crystal	system	theory	remark	result
tetragonal (P42/nmc) ZrO2 with Ba on 3.12% of the cation sites and compensating vacancies on 1.56% of the O sites	clamped to the polar phase's (111) plane at -3% biaxial strain, in its own lowest orientation, one quasi-random Zr31BaO63 cell	HSE06 on r²SCAN+rVV10 geometries	not checked against measurements; the tetragonal cell is distorted, and is tetragonal only on average	computed energy band gap (counting any defect levels) 5.6 eV
layered hexagonal AlN doped with 33.3 cat% Sc, held flat	ε$_{xx}$ = ε$_{yy}$ = -2% referred to the wurtzite phase's (0001) plane, one SQS realization, Al$_{32}$Sc$_{16}$N$_{48}$	r²SCAN+rVV10	the same calculation in HSE06 missed its lab check	computed energy band gap (counting any defect levels) 1.8 eV
B3 (zinc blende) AlN containing 6.25 at.% substitutional Be (cation-site basis) and 2.08% compensating V_N (N-site basis)	no applied stress, one SQS realization with cell contents Al$_{45}$Be$_3$N$_{47}$	HSE06 on r²SCAN+rVV10 geometries	this method missed its lab check	computed energy band gap (counting any defect levels) 2.9 eV
rutile TiO2 with 1 Hf for Ti in 8 formula units	(110) film at +2% biaxial strain, space group C2/m	HSE06 on r²SCAN+rVV10 geometries	not checked against measurements; for one orientation of the dopants; its symmetry isn't settled	computed energy band gap 3.6 eV
Y-doped tetragonal ZrO$_2$ (P42/nmc, 6.25% cation substitution, 1.56% of O sites vacant for charge compensation) with dopants sequentially filling adjacent cation planes perpendicular to the b axis of the polar phase	no applied stress or strain, modeled with a Zr$_{30}$Y$_2$O$_{63}$ cell	r²SCAN+rVV10	not checked against measurements	computed energy band gap (counting any defect levels) 4.4 eV
wurtzite AlN co-doped with Zn (8.33% of cation sites) and Hf (8.33% of cation sites)	no applied stress, one SQS realization with cell contents Al$_{40}$Zn$_4$Hf$_4$N$_{48}$	HSE06 on r²SCAN+rVV10 geometries	this method missed its lab check	computed energy band gap (counting any defect levels) 3.7 eV
(Mg, O)-codoped rock-salt AlN with 8.33% of the cations replaced by Mg and 8.33% of the anions by O	no applied stress, one SQS realization with cell contents Al$_{44}$Mg$_4$N$_{44}$O$_4$	r²SCAN+rVV10	the same calculation in HSE06 missed its lab check	computed energy band gap (counting any defect levels) 5.4 eV
monoclinic (P21/c) HfO2 with Al on 6.25% of the cation sites, Y on 6.25% of the cation sites and compensating vacancies on 3.12% of the O sites	stress-free, one quasi-random Hf28Al2Y2O62 cell	LDA	not checked against measurements	computed energy band gap (counting any defect levels) 3.7 eV